formula	space group	theory	result
RbKMg6Cd2P6	Fmm2	DFT-HSE06	density 2.899 g/cm³; mean distance to the nearest neighbour 2.713 Å; lattice constant a 8.687 Å; lattice constant b 8.723 Å; lattice constant c 20.59 Å; mean distance from K to its 20 nearest neighbours 4.028 Å
ordered RbInSe0.5S1.5	Pm	DFT-HSE06	density 4.562 g/cm³; mean distance to the nearest neighbour 2.831 Å; lattice constant a 6.874 Å; lattice constant b 3.972 Å; lattice constant c 8.011 Å; β of the conventional cell 106.7 °
Ge4N4SO	Cm	DFT-HSE06	density 4.502 g/cm³; mean distance to the nearest neighbour 1.839 Å; lattice constant a 5.752 Å; lattice constant b 9.910 Å; lattice constant c 5.107 Å; β of the conventional cell 90.70 °
Mg2Pd3AuZn10	Cm	DFT-r2SCAN	density 8.325 g/cm³; mean distance to the nearest neighbour 2.611 Å; lattice constant a 10.37 Å; lattice constant b 8.497 Å; lattice constant c 5.743 Å; β of the conventional cell 106.2 °
AuHg2InS4	Pmn21	DFT-HSE06	density 6.800 g/cm³; mean distance to the nearest neighbour 2.429 Å; lattice constant a 8.499 Å; lattice constant b 7.148 Å; lattice constant c 6.763 Å; mean distance from Au to its 4 nearest neighbours 2.721 Å
Ba4Sr4Si3Ge	P-43m	DFT-HSE06	density 3.630 g/cm³; mean distance to the nearest neighbour 3.396 Å; lattice constant a 7.848 Å; mean distance from Si to its 8 nearest neighbours 3.396 Å; mean distance from Ge to its 8 nearest neighbours 3.405 Å
As4Se3O4	Amm2	DFT-r2SCAN	density 5.440 g/cm³; mean distance to the nearest neighbour 2.179 Å; lattice constant a 7.890 Å; lattice constant b 3.466 Å; lattice constant c 13.41 Å; mean distance from As to its 4 nearest neighbours 2.186 Å
ordered Sn0.6Si0.2Ge0.2	R3m	DFT-r2SCAN	density 5.163 g/cm³; mean distance to the nearest neighbour 2.604 Å; lattice constant a 4.365 Å; lattice constant c 53.42 Å; mean distance from Ge to its 4 nearest neighbours 2.631 Å; mean distance from Si to its 4 nearest neighbours 2.612 Å